Calculated properties

## amorphous Ga-Zn-O with Ga:Zn = 1:5, Zn atom (bonded to 4 O; 3.29 Å from the defect) at an O vacancy holding one H (charge -1; as H on metal; the missing O was bonded to 1 Ga and 2 Zn; nearest metals Ga at 1.5 Å, Zn at 1.5 Å, Zn at 1.9 Å, Zn at 3.1 Å and Zn at 3.2 Å)
HSE06 on r2SCAN geometries results
remark: such values missed their lab check; a learned potential made the glass; it may ionize in a larger cell; metals trap two of the electrons, and in HSE06 such forms are almost never as stable as charge +1
⁶⁷Zn quadrupole coupling constant (C_Q): -23.6 MHz

## amorphous In-Zn oxide (In:Zn = 1:5), Zn atom (bonded to 4 O; 3.43 Å from the defect) at an O vacancy holding one H (charge +1; as H on metal; the missing O was bonded to 1 In and 3 Zn; nearest metals In at 2.0 Å, Zn at 2.1 Å, Zn at 2.3 Å, Zn at 3.1 Å and Zn at 3.2 Å)
LAK on r2SCAN geometries results
remark: such values missed their lab check; a learned potential made the glass
⁶⁷Zn quadrupole coupling constant (C_Q): -7.1 MHz

## amorphous In-Ga-Zn oxide (In:Ga:Zn = 2:1:3), Zn atom (bonded to 4 O; 3.23 Å from the defect) at an O vacancy (charge +2; the missing O was bonded to 2 Ga and 2 Zn; nearest metals Ga at 2.1 Å, Zn at 2.2 Å, Zn at 2.4 Å, Ga at 2.4 Å and Zn at 3.2 Å)
LAK on r2SCAN geometries results
remark: such values missed their lab check; a learned potential made the glass
⁶⁷Zn quadrupole coupling constant (C_Q): 25.0 MHz

## amorphous multicomponent oxide with In, Ga and Zn cations in a mole ratio of 1:3:6, Zn atom (neighbours O at 1.84, 1.85 and 1.96 Å; nearest metal Zn at 2.96 Å; 2.01 Å from the defect) at an O vacancy (charge +2; the missing O was bonded to 1 Ga and 3 Zn; nearest metals Zn at 2.0 Å, Zn at 2.0 Å, Ga at 2.2 Å, Zn at 2.8 Å and Ga at 3.0 Å)
LAK on r2SCAN geometries results
remark: such values missed their lab check; a learned potential made the glass; includes a lasting rearrangement of the glass
⁶⁷Zn quadrupole coupling constant (C_Q): 55.2 MHz
electric field gradient asymmetry parameter: 0.50